Computed values

formula  space group  system  functional  remark  result
tetragonal (P42/nmc) ZrO<sub>2</sub> doped with 6.25 at.% Ce (cation basis)  -  in-plane lattice fixed to the polar phase's (111) plane at -3% biaxial strain, most stable orientation of this phase, one Zr<sub>30</sub>Ce<sub>2</sub>O<sub>64</sub> special quasirandom structure  LDA  not checked against measurements; the tetragonal cell is distorted, and is tetragonal only on average  theoretical electronic band gap (counting any defect levels) 2.44 eV
calcium fluoride (CaF<sub>2</sub>)  Fm-3m  fluorite structure, (001)[110] shear, other stress components relaxed  r2SCAN  past the first instability in r2SCAN  normal strain ε<sub>n</sub> across the shear plane at γ = 21% 0.9 %; normal strain ε<sub>n</sub> across the shear plane at γ = 24.5% 1.3 %; normal strain ε<sub>n</sub> across the shear plane at γ = 26.1% 1.7 %; normal strain ε<sub>n</sub> across the shear plane at γ = 28% 2.1 %; normal strain ε<sub>n</sub> across the shear plane at γ = 31.5% 3.0 %
Te-doped polar orthorhombic HfO<sub>2</sub> (Pca2₁) with Te on 12.5% of cation sites  -  zero stress, single Hf<sub>28</sub>Te<sub>4</sub>O<sub>64</sub> SQS, single domain, axis 1 ∥ long axis, axis 3 ∥ P (fluorite reference)  PBEsol  not checked against measurements; functionals disagree widely  e<sub>33</sub> -0.83 C m⁻²
clean copper (100) surface  -  ordered monolayer of the amine C4H11N (R-NH2 → RNH2*, R = butyl), grafting density 3.94 molecules/nm², 1 per simulation cell  rev-vdW-DF2  not checked against measurements  grafting energy per molecule from the vapour onto the ungrafted surface (favourable when negative) -0.96 eV; ΔE<sub>rxn</sub> per unit area (vs uncoated surface + gas, negative if exothermic) -3.8 eV/nm²; bare-surface work function Φ<sub>0</sub> 4.81 eV
pristine Ru(0001)  -  reaction Hf(MeCp)2Me(OMe) → Hf(MeCp)2(OMe)* + Me* (Hf(MeCp)2Me(OMe) = methoxo(methyl)bis(methylcyclopentadienyl)hafnium) at a full inhibitor layer of (dimethylamino)trimethylsilane (bound by SiMe3(NMe2) → SiC5H14N* + ½ H2; 1.9 per nm²), 1.57 nm² of surface per supercell  rev-vdW-DF2//r2SCAN+rVV10  not checked against measurements; a product has no bond to the surface, and might desorb; the inhibitors move aside, over an unknown barrier  ΔE<sub>r</sub> for forming the adsorbed products from the non-interacting reactants 0.43 eV
gaseous MnCp(OH)  -  name: (cyclopentadienyl)(hydroxo)manganese  B2GP-PLYP-D3(BJ)//ωB97X-D3(BJ)  not checked against measurements; spin-contaminated; an electronic state is unsure  vertical electron affinity EA_v -0.07 eV
bare C54 TiSi<sub>2</sub>(001) surface  -  reaction [C4H9S]* + MoO2Cl2 → Cl* + [C4H9S]MoO2Cl at a full inhibitor layer of butanethiol (bound by BuSH → C4H9S* + H*; 5.1 per nm²), 1.57 nm² of surface per supercell  r2SCAN+rVV10  not checked against measurements; from a constrained structure, not a true saddle; the slab has a lower form; the true top may be higher  energy of the transition state with respect to the separated reactants 0.24 eV; ΔE‡ (from the adsorbed state) 0.93 eV
solution-phase reaction Cl<sub>2</sub> + GeH<sub>2</sub>(SiH<sub>3</sub>)<sub>2</sub> → SiH<sub>3</sub>Cl + GeH<sub>2</sub>Cl(SiH<sub>3</sub>) (solvent: water)  -  1 M in pure H2O, no dissociation, no explicit solvent waters  DLPNO-CCSD(T)/CBS//B3LYP-D4 plus ωB97M-V/SMD solvation  checked against only a few measurements  free energy of reaction ΔG<sub>r</sub> (T = 25 °C) -324.9 kJ/mol
gas-phase reaction In(OMe)3 + H2S → In(OMe)2(SH) + MeOH  -  -  ωB97M(2)//PBE0-D3(BJ)  not checked against measurements  enthalpy of reaction at 298 K -67.7 kJ/mol
clean cobalt (0001) surface  -  ordered monolayer of the thiol C4H10S (R-SH → RS* + ½ H2, R = butyl), grafting density 5.44 molecules/nm², 2 per simulation cell  rev-vdW-DF2  not checked against measurements; uncertain by about 0.2 μB  change in slab spin moment due to the molecular overlayer (ferromagnetic state) -0.4 μB per molecule
Σ5 (310)[001] symmetric tilt GB in CsCl-type NiAl with Zn on Al sites  -  areal solute density 1.29 atoms/nm²  r2SCAN  -  nearest-neighbour Zn–Ni spacing (minimum) 2.45 Å; nearest-neighbour Zn–Al spacing (minimum) 2.47 Å; solute-induced expansion normal to the boundary (relative to the clean boundary) -0.02 Å
wurtzite GaN with Ca on 8.33% of the cation sites and Ta on 4.17% of the cation sites  -  stress-free, one quasi-random Ga42Ca4Ta2N48 cell, uniform polarization reversal through the layered hexagonal structure  r2SCAN  the same calculation in r2SCAN+rVV10 missed its lab check; real films switch at far lower fields  intrinsic E<sub>c</sub> from the steepest slope of the path (forward) 33.5 MV/cm; backward-switching intrinsic E<sub>c</sub>, from the steepest gradient of the energy–polarization path 34.0 MV/cm
zinc blende gallium phosphide  -  Cl on the P site, defect charge +2, concentration 1e20 cm⁻³, carrier-phonon scattering not included  r2SCAN + T-matrix and Boltzmann transport  this method missed its lab check on dopants that give free carriers; the defect's scattering is probably a little low  lattice thermal conductivity at room temperature with defect scattering from force-constant changes only 36.7 W m⁻¹ K⁻¹
β-Si3N4  P63/m  B on Si's site next to Hf on Si's site, charge 0, C1 but nearly Cs symmetry, local vibrational mode: the highest of 3, mostly of atoms other than the defect's B, in a phonon gap  HSE06 at r2SCAN's lattice  its lab check passed, but had no case like this  vibrational frequency in the harmonic approximation 827 1/cm
a free-standing (101) film of 7 cation layers cut from monoclinic (P21/c) HfO2  -  bare  HSE06 on r2SCAN+rVV10 geometries  not checked against measurements; the k-mesh can miss a band edge  E<sub>vac</sub> − E<sub>VBM</sub> averaged over both surfaces 7.18 eV; EA (average of both surfaces) 1.60 eV; theoretical electronic band gap (counting any surface states) 5.58 eV
an extra Mg atom in amorphous TiO2  -  charge +2, Fermi level at mid-gap, mean over cells' lowest sites  HSE06 on r2SCAN geometries  not checked against measurements; a learned potential made the glass  insertion energy relative to an isolated Mg atom -7.23 eV
α-cristobalite SiO<sub>2</sub>(101) slab with single (Q3) silanols at a coverage of 4.9 nm⁻²  -  surface O atom (bonded to Si, and to Hf of the adsorbate; 0.3 Å below the adsorbate-free surface's top heavy atom) beside the adsorbed product of the step O-HfCl2(OH)* + H2O → O-HfCl(OH)2* + HCl (earlier: HfCl4 binds at O-H and loses Cl as HCl, then H2O replaces the grafted group's Cl with OH, releasing HCl), surface concentration Γ = 0.61 nm⁻²  PBEsol ΔSCF on r2SCAN+rVV10 geometries  its lab check passed, but had no case like this; the product may have lower forms  O 1s XPS binding energy referred to the vacuum level of the surface before adsorption and calibrated to a single measured peak 537.33 eV; XPS chemical shift of O 1s from the substrate component -0.61 eV
Si(100)-(2×1):H with one H per dimer Si  -  ordered monolayer of the alkene C13H27N (Si-H* + R-CH=CH2 → Si-CH2CH2R*, R = 11-aminoundecyl), grafting density 3.38 molecules/nm², 2 per simulation cell  r2SCAN+rVV10 on rev-vdW-DF2 geometries  not checked against measurements  grafting energy per molecule from the vapour onto the ungrafted surface (favourable when negative) -2.55 eV
Al/Sc-terminated Al<sub>3</sub>Sc(111) with one Sc atom 2.6 Å below the surface replaced by Si  -  -  BEEF-vdW on rescaled rev-vdW-DF2 geometries  the same calculation in rev-vdW-DF2 missed its lab check on pure metals  substitution energy of Si for Sc relative to bulk Si and bulk Sc 2.79 eV; energy of the impurity at this site relative to the same kind of site 4.9 Å deep (negative means more stable here) -0.35 eV
amorphous In-Ga-Zn-O (In:Ga:Zn = 1:1:4)  -  O atom (neighbours Ga at 1.84 Å (which has 4 O), Zn at 1.91 Å (4 O), Zn at 1.98 Å (4 O); 2.44 Å from the defect) at interstitial H (charge 0; as H on metal; nearest metals Zn at 1.7 Å, Zn at 1.8 Å, Ga at 3.1 Å, Ga at 3.2 Å and Zn at 3.7 Å)  r2SCAN  a learned potential made the glass; the structure isn't a minimum in HSE06; this form is never the stable one in HSE06  l = 0 component of the spin population in the atom's PAW augmentation sphere 0.004 electrons; p component of the local spin magnetization in the PAW sphere 0.097 electrons
germanium-I  -  Mn substitutional, total magnetic moment 4 μB for q = -1 and 5 μB for q = -2  DD-r2SCAN  such values missed their lab check  emission bandwidth at 0 K for electron capture by a center of charge -1 0.06 eV; PL FWHM (0 K, hole capture, initial charge -2) 0.05 eV
a-Ta<sub>2</sub>O<sub>5</sub> (4.7 OH/nm²)  -  reaction O-H* + Hf(MeCp)2Me2 → O-Hf(MeCp)2Me* + CH4 (Hf(MeCp)2Me2 = dimethylbis(methylcyclopentadienyl)hafnium), 1.27 nm² of surface per supercell  ωB97M-V//r2SCAN+rVV10  r2SCAN+rVV10 missed its lab check on barriers; one patch of a glass that a learned potential made; the saddle covers only part of the step; the slab has a lower form  ΔE‡ (from the adsorbed state) 0.55 eV; energy of the transition state with respect to the separated reactants -1.00 eV
pristine Mo(110)  -  MoOCl4 adsorbed on a full inhibitor layer of acetylacetone (enol) (bound by Hacac → C5H7O2* + ½ H2; 3.3 per nm²), less one molecule per cell,, 1.54 nm² slab cell, gas phase at 10 Pa  transition-state theory on r2SCAN+rVV10  not checked against measurements; with estimated vibrations  log10(θ) at adsorption-desorption equilibrium for the intact molecule, 400 °C, reactions ignored 0.0
wet chemical oxidation of the Ge-Si bond in SiGe (cluster model GeH<sub>2</sub>(SiH<sub>3</sub>)-SiH<sub>3</sub>) by HO<sub>2</sub>⁻ in water  -  extra explicit H2O: 3, etchant: 1 mol/L, reaction type: multistep oxidation  DLPNO-CCSD(T)/CBS//B3LYP-D4 plus ωB97M-V/SMD solvation  this method missed its lab check; ωB97M-V's barriers for Ge and SiGe are far above those from measured etch rates  ΔG‡ at 25 °C (maximum rise in G from the reactants or any prior minimum) 38.1 kJ/mol; common logarithm of the transition-state theory (TST) rate per bond per second in 1 molar etchant at 25 °C 6.1
Al-doped antipolar o-Hf<sub>0.5</sub>Zr<sub>0.5</sub>O<sub>2</sub> (Pbca), Al on 6.25% of cation sites, 1.56% compensating and 3.12% uncompensated V_O as fractions of O sites  -  zero stress, one Hf<sub>15</sub>Zr<sub>15</sub>Al<sub>2</sub>O<sub>61</sub> special quasirandom structure (SQS)  r2SCAN+rVV10  some Bader basins have no nucleus  average QTAIM atomic charge of Al 2.59 e; average QTAIM atomic charge of Hf 2.69 e; average QTAIM atomic charge of Zr 2.57 e; average QTAIM atomic charge of O -1.37 e
InP  F-43m  Mg on In's site at the coherent twin boundary on (111), a rotation twin, charge -1, relative to its site in the bulk on the polar fault's lower-energy side  HSE06 on r2SCAN geometries (VASP)  not checked against measurements; uncertain by about 0.005 eV from the potential step across the fault  site energy at 1.3 Å from the fault center toward the anion face (hexagonal stacking) -0.002 eV; site energy ΔE in a cubic stacking environment, 2.1 Å from the centre of the planar defect towards the cation-terminated face 0.011 eV; E<sub>site</sub> (cubic stacking, 4.7 Å from the fault midplane toward the anion face) -0.003 eV
near-interface Ga vacancy with 2 added H in an amorphous HfO<sub>2</sub>/amorphous InGa<sub>3</sub>Zn<sub>2</sub>O<sub>8</sub> stack  -  3.0 Å deep in a-InGa<sub>3</sub>Zn<sub>2</sub>O<sub>8</sub>, measured from interface 1  r2SCAN  one site in one model; includes a wider rearrangement of the stack; not checked against measurements  −ΔE for the capture of 2 free H atoms, with q = 0 before and after capture 7.59 eV; −ΔE for the capture of 2 free H atoms, with q = -1 before and after capture 8.66 eV; energy released on binding 2 free H atoms, for E<sub>F</sub> = E<sub>CBM</sub> of amorphous InGa<sub>3</sub>Zn<sub>2</sub>O<sub>8</sub> 7.61 eV
Si0.5Ge0.5(100), with OH on each dimer's Si and H on its Ge, on alternate sides of the row, after replacing 3.3 OH per nm² by F  -  reaction OH(surface) + HF(g) → F(surface) + H2O(g), periodic surface cell, 1.23 nm² in area  HSE06//r2SCAN+rVV10  r2SCAN+rVV10 missed its lab check on metals; one random arrangement of the alloy  mean energy of reaction for building up this coverage from zero -0.41 eV; ΔE<sub>r</sub> averaged over the coverage interval starting at 2.4 nm⁻² and ending at this coverage -0.39 eV
WBr5(g) + 9/2 SiH3CH3(g) → WSi2(s) + 5/2 SiBr2(g) + 27/4 H2(g) + 9/2 CH3(g)  -  -  ωB97M(2) with measured sublimation enthalpies and rev-vdW-DF2's formation energy of the solid  the same calculation in ωB97M-V missed its lab check  reaction enthalpy ΔH at T = 298 K 8.87 eV
V_O–H complex near the a-HfO<sub>2</sub>/a-In<sub>3</sub>GaZn<sub>2</sub>O<sub>8</sub> interface  -  0.8 Å deep in a-HfO<sub>2</sub>, measured from interface 1  r2SCAN  one site in one model; the passivant doesn't stay bonded at the defect; the defect moves or rebonds away from this site; this method missed its lab check  d(O-H), q = +3 0.982 Å; harmonic O-H stretch wavenumber, charge state +3 3443 1/cm; anharmonic O-H stretch wavenumber, charge state +3 3200 1/cm; O-D stretch frequency in the harmonic approximation, charge state +3 2507 1/cm; O-D stretch frequency including anharmonicity, defect charge +3 2379 1/cm
pristine Pt(111) surface  -  reaction RuO4 → RuO3* + O* (dissociative adsorption), slab model with a 1.07 nm² lateral cell  transition-state theory on r2SCAN+rVV10  this method missed its lab check on barriers; a structure isn't fully relaxed  lg(k/s⁻¹), adsorbed state → TS, at 100 °C 4.3; lg(k/s⁻¹), adsorbed state → TS, at 200 °C 6.0; lg(k/s⁻¹), adsorbed state → TS, at 300 °C 7.1; lg(k/s⁻¹), adsorbed state → TS, at 400 °C 7.8
InGaZnO<sub>4</sub> (amorphous, bare surface)  -  C atom (bonded to 3 H and N; one of 6 alike) of intact adsorbed In(NMe2)3, surface concentration Γ = 0.86 nm⁻²  PBEsol ΔSCF on r2SCAN+rVV10 geometries  its lab check passed, but had no case like this; one small patch, and a learned potential made the glass  C 1s XPS binding energy referred to the vacuum level of the surface before adsorption and calibrated to a single measured peak 291.31 eV